Calculated properties

1. amorphous gallium zinc oxide with an atomic Ga:Zn ratio of 1:1, O atom (bonded to 2 Ga and 1 Zn; 3.12 Å from the defect) at an O vacancy holding one H (charge +1; as H on metal; the missing O was bonded to 2 Ga and 1 Zn; nearest metals Ga at 1.8 Å, Zn at 2.0 Å, Ga at 3.1 Å, Ga at 3.5 Å and Zn at 3.6 Å): r2SCAN (remark: such values missed their lab check; a learned potential made the glass) NQCC C_Q for ¹⁷O 6.51 MHz, quadrupole asymmetry parameter η 0.24
2. HfZrO4 [Pc, no. 7], vacancy-La pair (v_{O}–La_{Zr}), an ordered alloy, in its lowest form at each charge: HSE06 (remark: not checked against measurements) V_rel (q = -1, EF = VBM) 9.4 Å3, trace of the relaxation volume tensor for q = -1, EF at the CBM 7.7 Å3, biaxial strain coefficient of the formation energy ((001) plane, tensile strain positive) in charge state -1, Fermi energy at the valence-band maximum -166 meV/%, strain sensitivity of the charged-state formation energy at the VBM, q = -1, uniaxial tensile stress along [100], signed per unit tensile strain -21 meV/%
3. a bilayer of HfSSe (S-Hf-Se from the bottom) on HfSe2 sliding from AbC AbC to AbC BcA stacking, sites lettered from the bottom, anions in capitals, strained to a common lattice: rev-vdW-DF2 (remark: not checked against measurements; sensitive to the choice of valence shells) interlayer binding energy in AbC AbC stacking 19.33 meV/Å², ΔE_slide out of AbC AbC stacking 31.48 meV per unit cell, sliding barrier per area out of AbC AbC stacking 2.650 meV/Å², sliding barrier relative to AbC BcA stacking 2.97 meV per unit cell, peak shear stress τ_max, sliding from the AbC AbC stacking 481 MPa
4. hydroxylated m-HfO2(-111) (2.3 terminal OH, 2.3 bridging OH and 2.3 H2O per nm²), reaction O-H* + Zr(NMe2)4 → O-Zr(NMe2)3* + HNMe2 (first ligand exchange), 1.31 nm² cell: HSE06-D3(BJ)//r²SCAN+rVV10 (remark: r2SCAN+rVV10 missed its lab check on barriers; a barrierless path may exist; other bonds change too) activation barrier from the adsorbed state 0.03 eV, transition-state energy relative to the separated reactants -1.61 eV, Ea,rev (from adsorbed products) 0.18 eV
5. HfO2 (monoclinic, (001) orientation) on SiO2 (amorphous), O atom (bonded to 2 Hf at 1.92 to 1.95 Å with an angle of 131°; 5.0 Å from the defect's centre; 0.2 Å into the monoclinic HfO2 from the interface) at interstitial H (charge -1; 1.5 Å into the amorphous SiO2 from the interface) in a stack: HSE06 ΔSCF (remark: atoms' shifts narrowly missed their lab check; one small model of the interface; atoms move off their sites) O 1s CLS vs. the same atom with the defect absent -1.86 eV
6. hexagonal GaN, Ca dopant on a Ga site, charge 0, spin 1/2, about Cs symmetry, nucleus: Ga with 4 N at 1.94 to 1.96 Å, 3.4 Å from the atom with the most spin, mean of 2 alike: HSE06 (remark: the sign means little, as η is near 1) CQ(⁶⁹Ga) -5.27 MHz, η 0.97
7. the reaction SiH2N(CH3)2* → SiHN(CH3)2* + H* on Si-terminated HfSi(210) (axes b < c < a): RPBE//rev-vdW-DF2 activation barrier relative to the adsorbed reactant 0.30 eV
8. the aqueous cleavage of the Si-As bond of SiF3-AsH2 (a cluster model of arsenic-doped silicon) by HF, 3 further explicit waters, etchant at 1 mol/L, associative path: ωB97M-V/SMD//B3LYP-D4 (remark: this method missed its lab check) free energy of activation ΔG_act (25 °C, max. rise from reactants or any prior minimum) 44.0 kJ mol⁻¹, base-10 logarithm of the per-bond Eyring rate in s⁻¹ at 25 °C and an etchant concentration of 1 mol L⁻¹ 5.1, dilute-limit log k at 25 °C (k = second-order Eyring rate constant per bond in M⁻¹ s⁻¹) 5.1